Simulation summary

## ordered Ge₀.₈Sn₀.₁Si₀.₁ [Cm]
rev-vdW-DF2 results
remark: doubtful: it includes the strain energy of another functional's geometry
mixing enthalpy with respect to C2/m Ge₄Si and C2/m Ge₄Sn: 7.585 meV per atom